Calculated properties

r2SCAN meta-GGA gives cubic ScB12 a magnetic moment per atom of 0.00 μB per atom.
r2SCAN meta-GGA gives NaNbSiO5 (Pna21) a magnetic moment per atom of 0.00 μB per atom.
r2SCAN meta-GGA gives BeP2 (Pna21) a magnetic moment per atom of 0.00 μB per atom.
r2SCAN meta-GGA gives CdGeN2 (I-42d) a magnetic moment per atom of 0.00 μB per atom.
rev-vdW-DF2 gives Pd3TeSe3 (R3m) a magnetic moment per atom of 0.00 μB per atom.
r2SCAN+U gives CuBe2CoO4 (R-3m) a magnetic moment per atom of 0.00 μB per atom.
r2SCAN+U predicts that VWO4 (P21/c) has a magnetic moment per atom of 0.50 μB per atom.
r2SCAN meta-GGA gives Fe3Sn2S2 (R-3m) a magnetic moment per atom of 1.05 μB per atom.